Compound & Case & Functional & Remark & Result \\
\hline
amorphous oxide with a metal composition of In:Ga:Zn = 2:1:1 & O atom (bonded to 1 In, 1 Ga and 1 Zn; 2.80 Å from the defect) at an O vacancy (charge +2; the missing O was bonded to 4 In; nearest metals In at 2.1 Å, In at 2.5 Å, In at 2.6 Å, In at 2.7 Å and Zn at 3.6 Å) & LAK on r2SCAN geometries & such values missed their lab check; a learned potential made the glass & ¹⁷O quadrupole coupling C_Q (eQV_zz/h) 3.35 MHz \\
reaction SiHClBr(g) + e⁻ → SiHBr⁺(g) + Cl(g) + 2e⁻ & - & r2SCAN-D4//ωB97X-D3(BJ) & not checked against measurements & thermodynamic threshold energy at 0 K 12.41 eV \\